PBE+D3(BJ) run on hexagonal SnMoSe4 [P-6m2], As substitutional on Se (AsSe) (next to 3 Mo), 1 out of 16 finished: lattice constant a = 3.531 Å, lattice constant c = 12.08 Å, mean distance from the doped site to its 3 nearest neighbours = 2.596 Å, change in volume per atom = -2.035 %
PBE run on orthorhombic ordered Ga0.4Al0.6P0.4As0.6(100) surface [Imm2], 8.0 Å thick finished: calculated band gap = 1.23 eV
r²SCAN+rVV10 run on rhombohedral TaSTe [R3m] finished: density of states within about 0.2 eV of the Fermi level = 0.848 states/eV per atom, mean Fermi velocity = 2.462 10⁵ m/s
r2SCAN run on ordered Hf0.5Zr0.5STe0.5Se0.5, nanosheet finished: electron affinity = 5.22 eV